With r2SCAN+rVV10, we obtain for the (100) surface of As4S5 [P21/m] a surface energy of 0.16 J/m2. Calculations on olivine-type Mg₂S₄Si with r2SCAN yield a density of 2.43 g/cm³, an energy above competing phases of -44 meV/atom and a cohesive energy of 4.17 eV/atom. Calculations on O₄SeTe [Ima2] with r2SCAN yield a magnetic moment of 0.00 μB/atom. Calculations on β-ZrSi [Cmcm] with r2SCAN with the RPA's correction yield a mean energy of a set of vacancies with the RPA's correction of 2.39 eV.